Computed values

| crystal | case | method | remark | result |
|---|---|---|---|---|
| β-Si3N4(0001) with 6.0 NH2 and 6.0 NH per nm² | surface N atom (bonded to H and Si, and to Si of the adsorbate; donating an H bond to N; level with the adsorbate-free surface's top heavy atom) beside the adsorbed product of the step N-H* + SiH2(NHtBu)2 → N-SiH2(NHtBu)* + tBuNH2, coverage 0.67 per nm² | PBEsol ΔSCF on r2SCAN+rVV10 geometries | its lab check passed, but had no case like this; the product may have lower forms | core-level N 1s binding energy (from the vacuum level of the adsorbate-free surface, calibrated to one measured line) 401.46 eV; core-level N 1s binding-energy shift (relative to the substrate's own line) 0.91 eV |
| (0001)-oriented crystalline SiO₂ (α-quartz) with 9.7 geminal surface hydroxyls per nm² | N atom (in C3H10N, which has no bond to the surface; bonded to 2 H and 2 C; donating 2 H bonds to O) of reacted HNEtMe (turned into C3H10N (with H from the slab, with no bond to the surface)), coverage = 0.70/nm2 | HSE06 ΔSCF on r2SCAN+rVV10 geometries | its lab check passed, but had no case like this; other products may be lower | core-level N 1s binding energy (from the vacuum level of the adsorbate-free surface, calibrated to one measured line) 406.77 eV |